AlB3N4 [R3m] by r2SCAN -> volumetric mass density 3.422 g/cm^3, mean nearest-neighbour (NN) spacing 1.576 Å, cell parameter a 2.702 Å, c 26.58 Å, mean distance between the N site and its first-shell neighbors 1.619 Å
BiNS2F6 [Cmmm], shear strain of +2.25% between the [100] and [010] directions by PBEsol+D3 (remark: doubtful) -> directional harmonic mean hole mass ⟨1/m_h*⟩⁻¹ 2.980 m0
CaAgCl6 [R-3m] by SevenNet-0 (machine-learned potential) -> lowest zone-center optical phonon frequency (negative if imaginary) -57.54 cm-1
Mg4NiRhCo2Sb4 [I222] by HSE06 -> calculated E_gap 0.0 eV
Ca3Cu3As2Sb [P-62m] by MS1 -> volume 20 Å³/atom
CuGeAsSe [R3m] by r2SCAN -> E_form -0.2 eV/atom
Cd2Mn2SSe3 [P1] by PET-OMat-S+D3(BJ) (machine-learned potential) -> bulk modulus 53 GPa
ScZr2Rh4Zn [R-3m] by PBEsol -> density of electronic states g(E) within roughly 0.2 eV on either side of the Fermi level 0.629 states/eV per atom